DFT results

Mo3 Se8 V1 (space group Pmm2) | DFT (LDA) | D(E) averaged from about 0.4 eV below to about 0.4 eV above EF 0.360 states/eV per atom
Fe2 La1 N1 P1 (space group Cmcm) | DFT-PBEsol | cell parameter a 3.740 Å | cell parameter along the b axis 10.47 Å | length of lattice vector c 6.682 Å
Ag3 P1 Se4 (space group Pmn21), (100) facet, 11.8 Å thin film | DFT-r2SCAN | average nearest-neighbour interatomic distance 2.363 Å | height difference between the highest and lowest nuclei in the film 11.65 Å | shortest interatomic distance d_min 2.184 Å
Cr6 P4 Zr1 (space group P-6m2) | PBEsol+DMFT | calculated band gap Eg 0.00 eV
Cl6 K1 V1 (space group F-43m) | DFT (LDA) (remark: doubtful) | hole eff. mass (directional harmonic avg.) 1.910 m_e
Mg2Cd3Te5 (space group I-4m2), (100) surface, 4.6 Å film | PBEsol+D3(BJ) | E_vac − E_VBM 5.58 eV
ordered Ta0.625Nb0.375 (space group P4/mmm), (110) facet, 4.6 Å thin film | DFT-HSE06 | WF 4.59 eV
Ge1 N8 Y6 Zn1 (space group P-42m), neutral Y_i, supercell size: 32 atoms | LC-ωPBE (remark: doubtful) | calculated largest gap near EF 3.693 eV | net spin magnetisation per cell 3 μB
Al2 Cu1 Pt1 Ti2 (space group P-6m2), (11-20) facet, 6.5 Å thin film | DFT-HSE06 (remark: doubtful: it includes the strain energy of another functional's geometry) | E_surf 1.97 J/m^2
Al1 C1 O1 Y1 (space group R-3m), (11-20) facet, 6.9 Å thin film | DFT-PBEsol | calculated band gap Eg 1.35 eV
Pb3 S1 Se1 Te1 (space group C2/m) | SevenNet-0 (machine-learned potential) | bulk modulus B0 41 GPa
Ag1 Ba4 In1 (space group P4/mmm), (101) facet, 15.9 Å thin film | rev-vdW-DF2 | D(E) averaged from about 0.2 eV below to about 0.2 eV above EF 1.103 states/eV per atom
Bi1 Ta5 (space group P2/m) | DFT-HSE06 | D(E) averaged from about 0.4 eV below to about 0.4 eV above EF 0.514 states/eV per atom
Ag1 Ir2 Mg6 (space group P-3m1), (0001) facet, 8.5 Å thin film | HSE12s | calculated band gap Eg 0.00 eV
Bi2 Sc3 Se1 (space group C2/m), Mo_Bi (site 2 of 3), substituted fraction x = 1/12 | DFT-r2SCAN | substitution energy 2.81 eV
NaH3PNO3 (space group P63), Sr substituting for Na, 1 in 6 | SevenNet-l3i5 (machine-learned potential) | substitution energy -2.24 eV
fergusonite LaNbO4 (space group C2/c), As_Nb, substituted fraction x = 1/4 | DFT-HSE06 | ⟨dNN⟩ (dopant site, 4-fold coordination) 1.701 Å
ordered Ba0.5Sr0.5Te (space group P4/mmm), neutral Va_Ba, supercell size: 32 atoms | DFT-PBEsol (remark: doubtful: the moment doesn't fit the electron count, so bands are partly filled on this k-mesh) | net spin magnetisation per cell 1.701 μB | largest atomic spin magnetic moment 0.111 μB
B1 Sn3 Zr5 (space group P63/mcm), neutral Va_Sn, supercell size: 36 atoms | DFT-PBEsol | D(E) averaged from about 0.4 eV below to about 0.4 eV above EF 0.671 states/eV per atom
Cu1 Ga2 Pd3 (space group P4/mmm), (110) facet, 6.6 Å thin film | TM (remark: doubtful) | D(E) averaged from about 0.2 eV below to about 0.2 eV above EF 0.251 states/eV per atom
TaSn2 (space group I4/mcm), (101) surface, 6.5 Å film | MS-PBEl (remark: doubtful: the cells may differ in a second way, such as a distortion that only some of them made, so their differences needn't come from the stated change) | D(E) averaged from about 0.2 eV below to about 0.2 eV above EF 0.678 states/eV per atom
As1 Ga3 P2 (space group Pmn21), neutral P_i, supercell size: 24 atoms | DFT (LDA) | calculated largest gap near EF 0.219 eV | calculated highest occupied to lowest unoccupied eigenvalue gap 0.000 eV
FeNiCu2 (space group P4mm), (110) surface, 7.1 Å film | DFT-PBEsol | magnetic moment per atom 0.81 μB/atom
Al2 Ba1 Pt1 (space group R3m), (11-20) facet, 6.5 Å thin film | DFT-r2SCAN | average nearest-neighbour interatomic distance 2.699 Å | height difference between the highest and lowest nuclei in the film 5.427 Å | shortest interatomic distance d_min 2.469 Å